DFT results

TiRuGe (P4/nmm), (001) slab, film 6.1 angstroms in thickness / DFT-PBE / vacuum work function: 3.70 eV